DFT results

With r2SCAN, we obtain for Ni_i in amorphous As2Se3 (q = +2, ensemble mean over amorphous models, lowest-energy site in each) (remark: a learned potential made the glass; the guest binds to a flaw of the glass in some cells) a QB(Ni) of 0.53 e and a spin moment of the whole cell (N↑ − N↓) of 1 μ_B. Calculations on an extra Ni atom in organosilicate glass (SiCOH) with one methyl group to each Si (charge: +1, configurational average over supercells) with r2SCAN (remark: the glass is a bond-switching model) yield a Bader charge of Ni in the initial state of the migration of 0.75 e, an initial-state total magnetic moment for migration of 1 μ_B, a nearest-neighbor distance of Ni in the initial state of migration of 1.95 Å and an E_strain of the glass (initial state of migration) of 0.71 eV. Calculations on Ni on C's site in Ti2CN [I41/amd] (an ordered alloy) with r2SCAN yield a net Bader charge of nickel of -1.13 e, a Ni magnetic moment of 0 μ_B, a relaxation volume of 7.3 Å3 and a closest Ni-Ti contact of 2.27 Å. Calculations on Ni hopping between interstitial positions in tetragonal tantalum [P42/mnm] with r2SCAN yield a Bader charge on Ni in the most stable configuration of -1.41 e, a m_Ni, lowest-energy state of 0 μ_B, a defect relaxation volume in the ground state of 12.7 Å3 and a shortest Ni–Ta interatomic distance in the most stable configuration of 2.24 Å.